| crystal | space group | system | method | remark | result |
|---|---|---|---|---|---|
| adsorbate-free MgO(100) | - | one impact of a neutral 35 eV Ar atom, incident along the normal, aimed at a point 0.1 Å from the highest Mg atom, on a line that passes 0.10 Å from Mg at the top and 0.09 Å from O 2.1 Å below the top, slab at 0 K | r2SCAN molecular dynamics | one trajectory, not a mean | greatest depth of the Ar (below the host's highest atom, negative above it) -0.81 Å; closest approach of the projectile to any Mg atom 1.43 Å; closest approach of the projectile to any O atom 2.26 Å |
| free-standing θ-Al<sub>2</sub>O<sub>3</sub>(001) slab (C2/m) with 6 cation layers | - | indexed on a 11.8 × 2.9 × 5.6 Å cell, 2×1 supercell, 1 × (3 O replaced by 2 N) on each face per 34 Å² cell | PBEsol on r2SCAN+rVV10 geometries | not checked against measurements | energy change from the bare film (per 3 O replaced by 2 N, taking up NH3 and giving off H2O, negative if favorable) 4.878 eV |
| tetragonal ZrO<sub>2</sub>:Ba,Mo (P42/nmc, 3.12% Ba and 3.12% Mo relative to all cations) | - | zero external stress, random alloy modelled by one Zr<sub>30</sub>BaMoO<sub>64</sub> SQS | r2SCAN meta-GGA | the same calculation in r2SCAN+rVV10 missed its lab check | energy relative to the polar Pca21 phase 2.7 meV per formula unit |
| aqueous-phase rupture of the Zr–N linkage in Zr(OH)<sub>3</sub>-NHZr(OH)<sub>3</sub>, a molecular model of surface-oxidised zirconium nitride, by HF together with H<sub>3</sub>O⁺ | - | 3 extra explicit H2O, [preassociated etchant] = 1 M, via initial coordination of the entering group to the metal | B3LYP-D4/C-PCM | this method missed its lab check; the metal has fewer neighbors than in many solids, so may react far more easily than its film; the metal may hold too few waters; ωB97M-V's barriers on metals are below measured ones; forms with a further bridge, which can be much lower, were left out | Gibbs energy rise at 25 °C (between the two points that set ωB97M-V's barrier) 66.5 kJ/mol |
| pristine AlN (10-10) facet | - | B atom (in BF2; bonded to 2 F, and to N of the surface) of reacted BF3 (split into BF2 (on Al and N) and F (on Al)), coverage = 1.08/nm2 | HSE06 ΔSCF on r2SCAN+rVV10 geometries | not checked against measurements; other products may be lower; less sure, as electrons probably drifted into a level that the hole pulls down | core-level B 1s binding-energy shift (relative to B bonded to 3 F in gaseous BF3) -3.73 eV |
| interstitial H in amorphous In-Si oxide (In:Si = 5:1) | - | Fermi level at the conduction band minimum, against ½H2 | r2SCAN meta-GGA | a learned potential made the glass; not checked against measurements | standard deviation over samples of the formation energy at the most stable site (charge +1) 0.10 eV; standard deviation over samples of the formation energy at the most stable site (charge -1, counting only the hydride at -1) 0.29 eV |
| interstitial hydrogen near the interface between Al<sub>2</sub>O<sub>3</sub> and Si(001) | - | 0.5 Å into the amorphous Al2O3 from interface 1, the upper (001) face of Si against Al2O3, bonded to 1 O at charge +1, bonded to 1 Al at charge -1 | r2SCAN meta-GGA | one site in one model; a metastable level in HSE06; its rebonding leaves an atom further out short of a bond; its depth differs with its charge; the same calculation in HSE06 missed its lab check | transition level above valence band of Si (+1/0) 0.63 eV |
| Ga<sub>3</sub>AlP<sub>4</sub> | P-43m, #215 | Ca dopant on a Ga site, ordered alloy | HSE06 hybrid DFT | not checked against measurements | zero phonon line (electron capture at charge 0) 2.02 eV; relaxation energy (electron capture at charge 0) 0.23 eV; mean phonon energy (electron capture at charge 0) 30 meV; lower bound on the Huang Rhys factor (electron capture at charge 0) 7.9; classical barrier to nonradiative capture (electron capture at charge 0) 3.38 eV; emission peak if radiative (electron capture at charge 0) 1.78 eV |
| interstitial O near the HfO<sub>2</sub>/GaN(0001) interface | - | 3.5 Å into a-HfO<sub>2</sub> from interface 1, Ga-face GaN(0001)/a-HfO<sub>2</sub>, bonded to 3 Hf + 1 O for q = 0, to 4 Hf for q = -2 | r2SCAN meta-GGA | one site in one model; includes a wider rearrangement of the stack; not converged with the cell's size; the same calculation in HSE06 missed its lab check | transition level above valence band of GaN (0/-2) 0.16 eV |
| Pb(C<sub>4</sub>H<sub>5</sub>O<sub>6</sub>)(H<sub>2</sub>O)<sub>4</sub>+ = Pb(C<sub>4</sub>H<sub>4</sub>O<sub>6</sub>)(H<sub>2</sub>O) + 3 H<sub>2</sub>O + H+ (aqueous) | - | ligand, in any protonation state: L-tartrate | r2SCAN-D4/SMD//B3LYP-D4 with no outer waters and a literature proton hydration energy | the same calculation in ωB97M-V/SMD missed its lab check; the method's mean absolute error on like measurements is 4.0 log units | pKa at 25 °C -0.7 |
| Ga-site-doped GaP (F-43m) with 3.9×10²⁰ Cd atoms per cm³ (1.56% of that sublattice) | - | periodic neutral impurities, r2SCAN lattice of the undoped host, spin-orbit coupling neglected | TASK on r2SCAN geometries | not checked against measurements | Fermi level below the valence band edge (undoped host with as many holes in rigid bands) 0.145 eV; density of states at the Fermi level (undoped host with as many holes in rigid bands) 4e+21 per eV per cm³ |
| (CH<sub>3</sub>)<sub>3</sub>CNH<sub>2</sub>* → CH<sub>3</sub>C(CH<sub>2</sub>)(CH<sub>3</sub>)NH<sub>2</sub>* + H* on Ru(0001) with 2.9 trimethylenemethane units per nm² preadsorbed | - | 1.02 nm² cell, tmm: trimethylenemethane | harmonic transition-state theory on rev-vdW-DF2 | this method missed its lab check on clean surfaces' barriers; may be too fast, as any rise to the separated fragments isn't counted | log10 of the forward rate constant in s⁻¹ (200 °C) 1.2; log10 of the forward rate constant in s⁻¹ (300 °C) 2.8; log10 of the forward rate constant in s⁻¹ (400 °C) 3.9; log10 of the reaction probability per collision from the gas (300 °C, if the layer doesn't block it) -10.4 |
| IrSi | Pnma | Cu on Si's site, rich limits set by the pure elements or spontaneous vacancies, ignoring other compounds | r2SCAN meta-GGA | not checked against measurements | solution energy (Ir-rich, Cu from bulk Cu) 1.18 eV; solution energy (Si-rich, Cu from bulk Cu) 2.65 eV |
| VN | P-6m2 | Rh migration by the vacancy mechanism, on N's site, paired with a vacancy of N | r2SCAN meta-GGA | - | Bader charge of Rh (at the transition state) -0.83 e; magnetic moment of Rh (at the transition state) 0 μB; relaxation volume (at the transition state) 17.6 Å³; shortest Rh-V distance (at the transition state) 2.15 Å; shortest Rh-N distance (at the transition state) 2.28 Å |
| gas-phase dissociative ionization e⁻ + S(NEt2)2 → S(NEt2)⁺ + NEt2 + 2 e⁻ | - | - | r2SCAN-D4//ωB97X-D3(BJ) | not checked against measurements | thermochemical threshold energy at 0 K 9.15 eV |
| Σ43 (335)[1-10] symmetric tilt grain boundary in fcc Cu | - | normal tensile loading at 0 K, zero lateral strain, bicrystal of 44 sites, 2.5 Å minimum width, 12 Å GB spacing, cutoff 450 eV | DFT (PBEsol) | not checked against measurements; the cell's two boundaries interact; usually a few % past an instability | ideal tensile strength (the highest normal stress) 19.3 GPa |
| gaseous RhH(Me-amd)I(CO) | - | Me-amd: N,N'-dimethylacetamidinate | ωB97X-D3(BJ) | - | dipole moment 6.64 D |
| titanium disilicide (TiSi<sub>2</sub>) | Fddd, #70 | V_Ti–Ar complex | RPBE on rescaled r2SCAN geometries | not checked against measurements; the small cell strains the interstitial, raising its energy | log10 of the vacancies per host atom needed to trap half of the Ar (100 °C) -40.6; log10 of the vacancies per host atom needed to trap half of the Ar (400 °C) -22.8; log10 of the vacancies per host atom needed to trap half of the Ar (800 °C) -14.6 |
| α-quartz SiO<sub>2</sub>(0001) surface with 9.7 F atoms/nm² | - | etch step (*O)SiF3 + H2O(g) → *OH + SiF3(OH)(g) (H2O breaking the last Si-O back bond; once the site has reacted with 1 HF), simulation cell of 1.44 nm² | transition-state theory on r2SCAN+rVV10 | this method missed its lab check on barriers | log10 of the rate of crossing the barrier in s⁻¹ (from the gas at 1 Torr, per free site, 25 °C) -10.9; log10 of the rate of crossing the barrier in s⁻¹ (from the gas at 1 Torr, per free site, 250 °C) -5.6; log10 of the rate of crossing the barrier in s⁻¹ (from the gas at 1 Torr, per free site, 600 °C) -2.7; log10 of the rate constant of crossing the barrier in s⁻¹ (from the adsorbed state, 25 °C) -6.2; log10 of the rate constant of crossing the barrier in s⁻¹ (from the adsorbed state, 250 °C) 1.1; log10 of the rate constant of crossing the barrier in s⁻¹ (from the adsorbed state, 600 °C) 4.9 |
| Al_Zn-doped MgZnO<sub>2</sub> (Pmc2_1, 3.12% of Zn sites, 6.6×10^20 cm^-3) | - | periodically doped ordered alloy, neutral impurities, r2SCAN cell parameters from before doping, excluding SOC | LAK on r2SCAN geometries | the same calculation in HSE06 missed its lab check | rise of the absorption edge (undoped host with as many electrons in rigid bands) 0.746 eV; optical effective mass (undoped host with as many electrons in rigid bands) 0.441 m_e; unscreened plasma energy (undoped host with as many electrons in rigid bands) 1.44 eV |
| amorphous indium gallium oxide with an atomic In:Ga ratio of 2:1 | - | O atom (bonded to 2 In and 1 Ga at 1.95 to 2.13 Å), defect-free, melt-quenched sample 6 | LAK on r2SCAN geometries | such values missed their lab check; a learned potential made the glass | quadrupole coupling C_Q of ¹⁷O 5.42 MHz |
| bare Ge(100), with buckled dimers (p(2×2)) | - | Cl atom (bonded to Mo, and to Ge of the surface; one of 4 alike) of intact adsorbed MoOCl4, coverage 0.78 per nm² | r2SCAN on r2SCAN+rVV10 geometries | at best metastable, as a reacted form is lower | Bader charge of Cl (ground state) -0.58 e; Bader charge of Cl (with the core hole, counting its charge) 0.01 e; adsorbate's gain of Bader electrons with the core hole (which overstates the charge transfer) 0.33; range of the initial-state Cl 2p3/2 shifts over the like atoms (highest less lowest) 0.19 eV |
| iridium dioxide (IrO<sub>2</sub>) | P4<sub>2</sub>/mnm, #136 | Hf dopant on an Ir site | PBEsol on r2SCAN geometries | not checked against measurements | solution energy (against bulk Hf and bulk Ir) -6.85 eV |
| Si<sub>0.5</sub>Ge<sub>0.5</sub>(100) passivated with OH on the Si end and H on the Ge end of every dimer, switching sides from one dimer to the next in the row | - | F atom (bonded to Si of the surface; one of 2 alike) of reacted F2 (split into 2 × F (on Si)), coverage = 0.82/nm2 | PBEsol ΔSCF on r2SCAN+rVV10 geometries | not checked against measurements; one random arrangement of the alloy; other products may be lower | core-level F 1s binding-energy shift (relative to F bonded to F in gaseous F2) -6.26 eV |
| β-Si3N4(0001) with 6.0 NH2 and 6.0 NH per nm² | - | etch step (*N)2(*NH)TiF + HF(g) → (*N)2TiF2···*NH2 (HF adding across the Ti-N back bond (to *NH); Ti in place of the reacting Si atom), 1.50 nm² cell | RPBE//r2SCAN+rVV10 | r2SCAN+rVV10 missed its lab check on barriers | activation barrier (from the adsorbed state) 0.81 eV; transition-state energy (relative to the separated reactants) 0.40 eV; reverse barrier 0.74 eV |
| gas-phase dissociation PdCp(NH2) → Pd(NH2) + Cp | - | - | CCSD(T)//ωB97X-D3(BJ) | not checked against measurements; some of this molecule's thresholds have a large triples correction | bond dissociation energy at 0 K 2.61 eV |
| antipolar orthorhombic (Pbca) HfO2 with Ho on 18.8% of the cation sites and compensating vacancies on 4.69% of the O sites | - | stress-free, one quasi-random Hf26Ho6O61 cell | HSE06 on r2SCAN+rVV10 geometries | not checked against measurements; the polar phase is strongly distorted; a more distorted form of the stress-free antipolar phase is lower | energy relative to the polar Pca21 phase 4.2 meV per formula unit |
| dissociation step *RhCl(PF3)2 → *RhCl(PF3) + *PF3 on Al/Rh(211) with 5.6 Al atoms per nm² already on the surface | - | supercell area of 1.78 nm² | harmonic transition-state theory on optB88-vdW//rev-vdW-DF2 | the same calculation in rev-vdW-DF2 missed its lab check on clean surfaces' barriers; may be too fast, as any rise to the separated fragments isn't counted | log10 of the reaction probability per collision from the gas (300 °C) 0.0 |
| adsorbed cyclo-CH(SiH)CHCHCHCH on the Si-terminated (210) surface of HfSi (indexed with b < c < a) | - | - | rev-vdW-DF2 | this method missed its lab check | formation energy (against SiH4(g), CH4(g) and H2(g)) 4.64 eV |
| gaseous SbCl2(NiPr2) | - | name: dichloro(diisopropylamido)antimony | B2GP-PLYP-D3(BJ)//ωB97X-D3(BJ) | not checked against measurements; the ion is at best metastable | adiabatic ionization energy 7.75 eV |
| amorphous In-Ga oxide (In:Ga = 1:5) | - | H atom (of a hydroxyl; nearest O at 0.981 and 1.75 Å; its O has Ga at 2.00 Å (which has 5 O), In at 2.17 Å (6 O), In at 2.43 Å (5 O)) at an O vacancy holding two H (charge +2; as one H on metal and a hydroxyl; the missing O was bonded to 3 Ga; nearest metals Ga at 1.9 Å, Ga at 2.2 Å, Ga at 2.3 Å, In at 3.5 Å and Ga at 3.7 Å) | r2SCAN meta-GGA | such values missed their lab check, which had only other elements; a learned potential made the glass | quadrupole coupling C_Q of ²H 0.237 MHz; field-gradient asymmetry η 0.13 |
| the reaction NH2* → NH* + H* on Si-terminated Mo5Si3(110) | - | - | RPBE//rev-vdW-DF2 | - | activation barrier from the adsorbed reactant 1.48 eV |